Q: What does HSE give for Al2Ag2Sr (P4/nmm, #129) (remark: without LO-TO splitting)?
A: The highest optical phonon frequency at Γ is 242 cm-1.